First-principles data

| Crystal | Space group | Functional | Result |
|---|---|---|---|
| C13H9CoNO5 | No. 74 | r2SCAN+rVV10 | unsigned quadrupole coupling constant (QCC) of Co 102 MHz; Co NQR frequency ν_NQR (highest line) 21.5 MHz |
| KCuHgS2 | No. 13 | r2SCAN+rVV10 | unsigned quadrupole coupling constant (QCC) of Cu 57.2 MHz; Cu NQR frequency ν_NQR (highest line) 28.6 MHz; principal component of the electric field gradient at the sulfur site 4.81 ×10²¹ V/m²; asymmetry parameter η of the S EFG tensor 0.80; unsigned quadrupole coupling constant (QCC) of S 8.08 MHz; S NQR frequency ν_NQR (highest line) 4.45 MHz |
| LaTiSbO6 | P312 | r²SCAN | unsigned quadrupole coupling constant (QCC) of Ti 7.04 MHz; Ti NQR frequency ν_NQR (highest line) 1.51 MHz; principal component of the electric field gradient at the antimony site 1.67 ×10²¹ V/m²; asymmetry parameter η of the Sb EFG tensor 0.00; unsigned quadrupole coupling constant (QCC) of Sb 21.9 MHz; Sb NQR frequency ν_NQR (highest line) 6.56 MHz |
| HT-TiPtGe | No. 62 | r²SCAN | unsigned quadrupole coupling constant (QCC) of Ge 13.8 MHz; Ge NQR frequency ν_NQR (highest line) 2.26 MHz |
| Nb4ZnGe | P4/mcc | r²SCAN | unsigned quadrupole coupling constant (QCC) of Zn 7.52 MHz; Zn NQR frequency ν_NQR (highest line) 2.26 MHz; principal component of the electric field gradient at the germanium site 12.8 ×10²¹ V/m²; asymmetry parameter η of the Ge EFG tensor 0.00; unsigned quadrupole coupling constant (QCC) of Ge 60.7 MHz; Ge NQR frequency ν_NQR (highest line) 10.1 MHz |
| K2Na2NpO4 | No. 12 | r2SCAN+U | unsigned quadrupole coupling constant (QCC) of Na 4.26 MHz; Na NQR frequency ν_NQR (highest line) 2.42 MHz |
| TiS2I2 | C2/m | r2SCAN+rVV10 | unsigned quadrupole coupling constant (QCC) of I 502 MHz; I NQR frequency ν_NQR (highest line) 138 MHz |
| Ti4GeBi2 | I4/mcm | r²SCAN | unsigned quadrupole coupling constant (QCC) of Ge 51.3 MHz; Ge NQR frequency ν_NQR (highest line) 8.55 MHz; principal component of the electric field gradient at the bismuth site -11.6 ×10²¹ V/m²; asymmetry parameter η of the Bi EFG tensor 0.60; unsigned quadrupole coupling constant (QCC) of Bi 118 MHz; Bi NQR frequency ν_NQR (highest line) 19.1 MHz |
| RbMo2O2F9 | P2/c | r2SCAN+rVV10 | unsigned quadrupole coupling constant (QCC) of Mo 0.746 MHz; Mo NQR frequency ν_NQR (highest line) 0.199 MHz; principal component of the electric field gradient at the oxygen site -4.71 ×10²¹ V/m²; asymmetry parameter η of the O EFG tensor 0.08; unsigned quadrupole coupling constant (QCC) of O 2.92 MHz; O NQR frequency ν_NQR (highest line) 0.875 MHz |
| Y3In2Ga2 | No. 12 | r²SCAN | unsigned quadrupole coupling constant (QCC) of Ga 12.8 MHz; Ga NQR frequency ν_NQR (highest line) 6.58 MHz |
| SrH2Cl2 | No. 12 | r2SCAN+rVV10 | unsigned quadrupole coupling constant (QCC) of H 0.224 MHz; H NQR frequency ν_NQR (highest line) 0.169 MHz; principal component of the electric field gradient at the chlorine site -1.73 ×10²¹ V/m²; asymmetry parameter η of the Cl EFG tensor 0.02; unsigned quadrupole coupling constant (QCC) of Cl 3.42 MHz; Cl NQR frequency ν_NQR (highest line) 1.71 MHz |
| La2ScSb2 | No. 127 | r2SCAN+rVV10 | unsigned quadrupole coupling constant (QCC) of Sc 0.420 MHz; Sc NQR frequency ν_NQR (highest line) 0.090 MHz; principal component of the electric field gradient at the antimony site -4.44 ×10²¹ V/m²; asymmetry parameter η of the Sb EFG tensor 0.51; unsigned quadrupole coupling constant (QCC) of Sb 58.3 MHz; Sb NQR frequency ν_NQR (highest line) 16.7 MHz |